Computed values

Calculations on BiTaSe₄ in P6̄m2, #187 with LDA (remark: doubtful: it includes the strain energy of another functional's geometry) yield a formation energy from the elements of -0.32 eV per atom. With PET-OMat-S (machine-learned potential), we obtain for Ag2CuAl9 in P4/mmm a formation energy from the elements of 0.02 eV per atom. With PBEsol, we obtain for WNb₃C₂N₂ in Pm, #6 a formation energy from the elements of -0.77 eV per atom. Calculations on Al₄AsSb₃ in R3m, #160 with PBEsol yield a formation energy from the elements of -0.16 eV per atom. Calculations on SrAl2ZrO6 in R32 with r2SCAN (remark: doubtful: it includes the strain energy of another functional's geometry) yield a formation energy from the elements of -3.34 eV per atom. With vdW-DF-cx, we obtain for Ti2NbN3 in Immm a formation energy from the elements of -1.96 eV per atom. With LDA, we obtain for Co₅CuSn₆ in P3̄m1, #164 a formation energy from the elements of -0.11 eV per atom. Calculations on PdSnSb2 in R3m with LAK (remark: doubtful: it includes the strain energy of another functional's geometry) yield a formation energy from the elements of -0.02 eV per atom. Calculations on Ti₂Cl₃I₃ in Pm, #6 with r²SCAN+rVV10 (remark: doubtful: it includes the strain energy of another functional's geometry) yield a formation energy from the elements of -1.58 eV per atom. With PBEsol, we obtain for Ag₅CuSn₂ in P2₁/m, #11 a formation energy from the elements of -0.02 eV per atom. Calculations on a 2D sheet of ZrPbPBr with LDA (remark: doubtful: it includes the strain energy of another functional's geometry) yield a formation energy from the elements of -0.79 eV per atom. With PBEsol+D3, we obtain for In2GaSb3 in P3m1 (remark: doubtful: it includes the strain energy of another functional's geometry) a formation energy from the elements of -0.06 eV per atom. Calculations on PbSiC2 in Pmm2 with PET-MAD-S 1.6 (machine-learned potential) (remark: doubtful: it includes the strain energy of another functional's geometry) yield a formation energy from the elements of 0.90 eV per atom. With r2SCAN, we obtain for PbGeSi₂O₈ in P3, #143 a formation energy from the elements of -2.06 eV per atom. With r2SCAN, we obtain for CuSbTeSe in R3m, #160 a formation energy from the elements of -0.10 eV per atom. Calculations on Mo₂Ru₃ in R3̄m, #166 with PBE yield a formation energy from the elements of 0.14 eV per atom.